| formula | symmetry | system | theory | remark | hole eff. mass (directional harmonic avg.) [m_e] |
|---|---|---|---|---|---|
| orthorhombic MgZrTiO5 | Amm2 | - | r2SCAN | - | 3.140 |
| MgZn2S3 | Pmn21 | on the lattice of MgCd2S3 | PBEsol | - | 0.450 |
| monoclinic Pb2ZrGeN4 | Cm | 15 GPa | PBEsol | - | 0.617 |
| monoclinic ordered Ge1.5Sn1.5N4 | Pm | - | PBEsol | doubtful | 2.099 |